First-principles data

| Formula | Symmetry | System | Functional | Remark | Result |
|---|---|---|---|---|---|
| Ti adatom on a free-standing 1H-MoS2 monolayer with a single top-side S vacancy, biaxially stretched by 4% | - | - | r2SCAN+rVV10 | this method missed its lab check | depth of the deepest binding site below the free-atom energy (positive if bound) 5.43 eV; transition-state energy for penetration relative to the free atom -2.68 eV; ΔE at the most stable site vs. bulk Ti -0.55 eV; energy relative to bulk Ti at the transition state for passing through 2.19 eV; lowest-energy-site energy with respect to an adatom on the pristine monolayer -2.48 eV; energy relative to an adatom on the pristine sheet at the transition state for passing through 0.26 eV |
| molybdenum | Im-3m | substitutional-interstitial Al-H pair (Al on the Mo site), 108-site supercell, pair separation 2.83 Å, 2 common host neighbors, H coordinated by 4 Mo | r2SCAN | not checked against measurements | E_bind (> 0 attractive, < 0 repulsive) 0.103 eV |
| copper | Fm-3m | substitutional-interstitial Co-O pair (Co on the Cu site), 108-site supercell, pair separation 1.91 Å, 4 common host neighbors, O coordinated by 5 Cu | PBEsol on rescaled r2SCAN geometries | not checked against measurements | E_bind (> 0 attractive, < 0 repulsive) 0.277 eV |
| aluminium | Fm-3m | substitutional-interstitial Mn-N pair (Mn on the Al site), supercell of 108 sites, pair distance 4.33 Å, 1 shared host neighbour, N with 4 neighbouring Al | PBEsol on rescaled r2SCAN geometries | not checked against measurements; may not be converged with the k-mesh | E_bind (> 0 attractive, < 0 repulsive) 0.067 eV |
| Ir | Fm-3m | Cl-O pair (Cl off-centre on a vacant Ir site and O off-centre on a vacant Ir site), 108-site supercell, 2.69 Å apart, on lattice sites 2.72 Å apart, sharing no host neighbours, Cl beside 4 Ir, O beside 3 Ir | PBEsol on rescaled r2SCAN geometries | the same calculation in r2SCAN missed its lab check on indium's pairs in Cu and Ag; may include binding to the vacancies beside the guests; the interaction reaches far, so further shells and periodic images may matter | E_bind (> 0 attractive, < 0 repulsive) 1.740 eV |
| Ru | P63/mmc | Cu-B pair (Cu on Ru's site and interstitial B), 96-site supercell, 3.31 Å apart, sharing 3 host neighbours, B beside 6 Ru | RPBE on rescaled r2SCAN geometries | not checked against measurements | E_bind (> 0 attractive, < 0 repulsive) 0.111 eV |
| single H atom interacting with a perfect free-standing monolayer of 1H-MoS2 | - | - | RPBE-D3(0) on r2SCAN+rVV10 geometries | barely checked against measurements | energy released on binding the free atom at its most stable site 0.68 eV; relative energy at the most stable site, ½ H2 reference 1.60 eV |
| copper dialuminide | I4/mcm | substitutional-interstitial Mn-H pair (Mn on the Cu site), θ-phase, 96 lattice sites per supercell, pair distance 3.39 Å, sharing 1 host neighbour, H sitting next to 2 Al atoms | r2SCAN | not checked against measurements; the functionals find different magnetic states | E_bind (> 0 attractive, < 0 repulsive) 0.029 eV |